rubidium potassium niobium oxide RbKNb$_2$O$_6$ (space group Amm2)
functional: HSE06@PBE
calculated band gap: 3.46 eV

molybdenum titanium selenide MoTiSe$_4$, free-standing 2D crystal
functional: r2SCAN meta-GGA
calculated band gap: 0.00 eV